Crystal & Space group & Functional & Remark & ΔH$_{mix}$ from the Ia$\bar{3}$ end members Si and Ge [meV per atom] \\
\hline
SiGe7 & R3 & TPSS & doubtful: it includes the strain energy of another functional's geometry & 13.50 \\